Calculated properties

With r2SCAN+rVV10, we obtain for ZnBeGe$_{2}$N$_{4}$ (P-42m) a formation energy of -0.5 eV/atom. With r2SCAN meta-GGA, we obtain for AgMn4O8 (I4/m) a formation energy of -1.8 eV/atom. With r2SCAN+rVV10, we obtain for CsAgC$_{4}$Cl$_{2}$ (P2$_{1}$/m) a formation energy of -0.7 eV/atom. Calculations on La$_{4}$BiO$_{4}$Br (C2/m) with r2SCAN+rVV10 yield a formation energy of -3.2 eV/atom. With r2SCAN meta-GGA, we obtain for NaCr$_{4}$O$_{2}$N$_{3}$ (R-3m) a formation energy of -1.4 eV/atom. With r2SCAN meta-GGA, we obtain for ZrIrPtH$_{7}$ (C2/m) a formation energy of -0.2 eV/atom. Calculations on U2O5 (Pbam) with r2SCAN+rVV10 yield a formation energy of -3.5 eV/atom. With r2SCAN meta-GGA, we obtain for CsSnF5 (C2/m) a formation energy of -2.9 eV/atom. Calculations on Be$_{4}$WN$_{4}$ (R3m) with DFT (PBE) yield a formation energy of -0.9 eV/atom. With r2SCAN+U, we obtain for K$_{2}$Fe$_{6}$O$_{11}$ (P1) a formation energy of -1.5 eV/atom. With r2SCAN+D4, we obtain for GaCH$_{3}$Cl$_{2}$ (C2/m) a formation energy of -0.7 eV/atom. Calculations on elpasolite Cs$_{2}$KCrF$_{6}$ with r2SCAN+U+rVV10 yield a formation energy of -3.2 eV/atom.